{"compound": "orthorhombic NdNiO3", "method": "r²SCAN+U", "mean Bader basin volume V_Bader of Nd [Å3]": 15.4, "mean Bader basin volume V_Bader of Ni [Å3]": 7.2, "mean Bader basin volume V_Bader of O [Å3]": 11.0}